Simulation summary

We ran transition-state theory on rev-vdW-DF2//r2SCAN+rVV10 on MoCl5 adsorbed on a full inhibitor layer of CF3COOH (bound by CF3COOH → C2OF3* + O* + ½ H2; 3.9 per nm²), less one molecule per cell, on clean Mo(110) (simulation cell cross-section 1.54 nm²) (remark: not checked against measurements; the inhibitors move aside, over an unknown barrier; with estimated vibrations) and found that its Arrhenius desorption activation energy of the intact molecule at 400 °C is 1.64 eV, its log10 of the molecular desorption rate constant in s⁻¹ at 250 °C is 2.3, its log10 of the molecular desorption rate constant in s⁻¹ at 400 °C is 5.8 and its log10 of the molecular desorption rate constant in s⁻¹ at 550 °C is 8.0.